First-principles data

AlBrPRb [Cc] | GGA-PBEsol | average distance from the Al site to its 2 nearest neighbors: 2.257 Å